Compound, Space group, System, Functional, Remark, Result
Mn2SnS6, C2/m, -, rVV10, -, net magnetization 0.66 Bohr magnetons per atom
WMo2Ru3, P-6m2, "(11-20) face, film thickness 8.2 Å", PET-OMat-S (machine-learned potential), -, surface energy γ 2.60 J m⁻²
CoTeO3, Pnma, "(100) face, film thickness 12.0 Å", DFT-PBEsol, not the ground state, electron affinity 5.28 eV
MgRuO4, I41/a, -, DFT-PBEsol, doubtful, ΔHf -1.38 eV atom⁻¹
LaCoAs2, I4/mmm, "neutral As vacancy (4-fold site), 32-atom cell", DFT-r2SCAN, -, near-EF spin polarization -22.63 %; net spin magnetic moment per cell 13.87 μ_B; largest atomic spin magnetic moment 1.909 μ_B
Al2TeSe4, I4/m, "neutral Al vacancy, 28-atom cell, from the pure elements", r²SCAN-L, -, defect formation enthalpy ΔHf 4.30 eV
ilmenite-type CaSnO3, -, "Ca-site K (K_Ca), 1 out of 6", MACE-MPA-0+D3(BJ) (machine-learned potential), -, ΔE_sub 4.32 eV
SnInS2Br, P21/m, -, WC, -, CBM effective mass 0.47 mₑ
MnCu4In, P63mc, "(10-10) face, film thickness 12.7 Å", DFT-HSE06, doubtful: it includes the strain energy of another functional's geometry, surface energy γ 1.31 J m⁻²
Y3CoTe, P21/m, "(010) surface, 7.8 Å film", vdW-DF-cx, -, work function φ 2.25 eV
La3Pd, -, "(100) thin film, around 7 angstroms thick, outermost lanthanum swapped out for yttrium", vdW-DF-cx, -, mean density of states in a window of roughly ±0.2 eV centred on EF 1.200 states/eV per atom
BaPdSn3, I4mm, -, PET-OMat-S (machine-learned potential), -, ΔHf -0.64 eV atom⁻¹